Compound, Symmetry, Theory, Result
KAgMgCl6, C2, r²SCAN with spin–orbit coupling, valence-band spin splitting 0.00 meV; magnitude of the conduction-band spin splitting 6 meV
InSbS3, C2/m, r²SCAN with spin–orbit coupling, valence-band spin splitting 0.00 meV; VB spin-splitting coefficient α 0.00 eV Å; magnitude of the conduction-band spin splitting 0.00 meV; spin-splitting strength α in the conduction band 0.00 eV Å
C₁₉H₁₃BrO, No. 2, r²SCAN with spin–orbit coupling, valence-band spin splitting 0.00 meV; VB spin-splitting coefficient α 0.00 eV Å; magnitude of the conduction-band spin splitting 0.00 meV; spin-splitting strength α in the conduction band 0.00 eV Å
MoMg₂CaN₄, No. 31, r²SCAN with spin–orbit coupling, valence-band spin splitting 0.00 meV; magnitude of the conduction-band spin splitting 0.00 meV
LiScW₂O₈ (lithium scandium tungstate), No. 15, r²SCAN with spin–orbit coupling, valence-band spin splitting 0.00 meV; VB spin-splitting coefficient α 0.00 eV Å; magnitude of the conduction-band spin splitting 0.00 meV; spin-splitting strength α in the conduction band 0.00 eV Å
Li₂B₄O₇ (lithium tetraborate), No. 110, r²SCAN with spin–orbit coupling, valence-band spin splitting 0.00 meV; magnitude of the conduction-band spin splitting 0.00 meV
C₁₃H₁₄N₄OS, No. 4, r²SCAN with spin–orbit coupling, valence-band spin splitting 1 meV; magnitude of the conduction-band spin splitting 0.00 meV
C5H12MgN2O9, P-1, r²SCAN with spin–orbit coupling, valence-band spin splitting 0.00 meV; VB spin-splitting coefficient α 0.00 eV Å; magnitude of the conduction-band spin splitting 0.00 meV; spin-splitting strength α in the conduction band 0.00 eV Å
TaAg₃Ca₂O₆, No. 12, r²SCAN with spin–orbit coupling, valence-band spin splitting 0.00 meV; VB spin-splitting coefficient α 0.00 eV Å; magnitude of the conduction-band spin splitting 0.00 meV; spin-splitting strength α in the conduction band 0.00 eV Å
Pb₂FrF₅, No. 139, r²SCAN with spin–orbit coupling, valence-band spin splitting 0.00 meV; VB spin-splitting coefficient α 0.00 eV Å; magnitude of the conduction-band spin splitting 0.00 meV; spin-splitting strength α in the conduction band 0.00 eV Å
AgRb₂PBr₆, No. 225, r²SCAN with spin–orbit coupling, valence-band spin splitting 0.00 meV; VB spin-splitting coefficient α 0.00 eV Å; magnitude of the conduction-band spin splitting 0.00 meV; spin-splitting strength α in the conduction band 0.00 eV Å
USb₂O₆, No. 12, r²SCAN with spin–orbit coupling, valence-band spin splitting 0.00 meV; VB spin-splitting coefficient α 0.00 eV Å; magnitude of the conduction-band spin splitting 0.00 meV; spin-splitting strength α in the conduction band 0.00 eV Å
BeRb₂O₂, No. 12, r²SCAN with spin–orbit coupling, valence-band spin splitting 0.00 meV; VB spin-splitting coefficient α 0.00 eV Å; magnitude of the conduction-band spin splitting 0.00 meV; spin-splitting strength α in the conduction band 0.00 eV Å
Rb3KAu2Bi2, Pm, r²SCAN with spin–orbit coupling, valence-band spin splitting 44 meV; magnitude of the conduction-band spin splitting 31 meV; spin-splitting strength α in the conduction band 0.82 eV Å
Na3Sc2(BO3)3, R-3c, r²SCAN with spin–orbit coupling, valence-band spin splitting 0.00 meV; VB spin-splitting coefficient α 0.00 eV Å; magnitude of the conduction-band spin splitting 0.00 meV; spin-splitting strength α in the conduction band 0.00 eV Å
C₁₉H₁₆N₂O, No. 2, r²SCAN with spin–orbit coupling, valence-band spin splitting 0.00 meV; VB spin-splitting coefficient α 0.00 eV Å; magnitude of the conduction-band spin splitting 0.00 meV; spin-splitting strength α in the conduction band 0.00 eV Å
Bi₄La₂O₉, No. 165, r²SCAN with spin–orbit coupling, valence-band spin splitting 0.00 meV; VB spin-splitting coefficient α 0.00 eV Å; magnitude of the conduction-band spin splitting 0.00 meV; spin-splitting strength α in the conduction band 0.00 eV Å
PtO2N2, R-3m, r²SCAN with spin–orbit coupling, valence-band spin splitting 0.00 meV; VB spin-splitting coefficient α 0.00 eV Å; magnitude of the conduction-band spin splitting 0.00 meV; spin-splitting strength α in the conduction band 0.00 eV Å
NbSc₂BiO₈, No. 65, r²SCAN with spin–orbit coupling, valence-band spin splitting 0.00 meV; VB spin-splitting coefficient α 0.00 eV Å; magnitude of the conduction-band spin splitting 0.00 meV; spin-splitting strength α in the conduction band 0.00 eV Å
PdSrF₆, No. 148, r²SCAN with spin–orbit coupling, valence-band spin splitting 0.00 meV; VB spin-splitting coefficient α 0.00 eV Å; magnitude of the conduction-band spin splitting 0.00 meV; spin-splitting strength α in the conduction band 0.00 eV Å
ordered K₀.₈Na₀.₂F, No. 166, r²SCAN with spin–orbit coupling, valence-band spin splitting 0.00 meV; VB spin-splitting coefficient α 0.00 eV Å; magnitude of the conduction-band spin splitting 0.00 meV; spin-splitting strength α in the conduction band 0.00 eV Å
Ac2IF5, Immm, r²SCAN with spin–orbit coupling, valence-band spin splitting 0.00 meV; VB spin-splitting coefficient α 0.00 eV Å; magnitude of the conduction-band spin splitting 0.00 meV; spin-splitting strength α in the conduction band 0.00 eV Å
ZnPSeS₂, No. 12, r²SCAN with spin–orbit coupling, valence-band spin splitting 0.00 meV; VB spin-splitting coefficient α 0.00 eV Å; magnitude of the conduction-band spin splitting 0.00 meV; spin-splitting strength α in the conduction band 0.00 eV Å
ZrLa₃Rb₃Se₈, No. 166, r²SCAN with spin–orbit coupling, valence-band spin splitting 0.00 meV; VB spin-splitting coefficient α 0.00 eV Å; magnitude of the conduction-band spin splitting 0.00 meV; spin-splitting strength α in the conduction band 0.00 eV Å
La₄O₃Br₄, No. 25, r²SCAN with spin–orbit coupling, valence-band spin splitting 0.00 meV; magnitude of the conduction-band spin splitting 0.00 meV
KAsTeO6, P312, r²SCAN with spin–orbit coupling, valence-band spin splitting 2 meV; magnitude of the conduction-band spin splitting 0.00 meV
Rb3NbPoSe3, R3m, r²SCAN with spin–orbit coupling, valence-band spin splitting 0.00 meV; magnitude of the conduction-band spin splitting 1 meV; spin-splitting strength α in the conduction band 0.06 eV Å
NbP₂Se₈, No. 118, r²SCAN with spin–orbit coupling, valence-band spin splitting 0.00 meV; magnitude of the conduction-band spin splitting 15 meV
Rh₂VScSb₂, No. 31, r²SCAN with spin–orbit coupling, valence-band spin splitting 0.00 meV; VB spin-splitting coefficient α 0.14 eV Å; magnitude of the conduction-band spin splitting 17 meV
SnP3O9, P312, r²SCAN with spin–orbit coupling, valence-band spin splitting 0.00 meV; magnitude of the conduction-band spin splitting 0.00 meV
MoZnN₂, No. 186, r²SCAN with spin–orbit coupling, valence-band spin splitting 0.00 meV; VB spin-splitting coefficient α 0.06 eV Å; magnitude of the conduction-band spin splitting 32 meV
AlInSr₂Te₅, No. 36, r²SCAN with spin–orbit coupling, valence-band spin splitting 0.00 meV; VB spin-splitting coefficient α 0.10 eV Å; magnitude of the conduction-band spin splitting 3 meV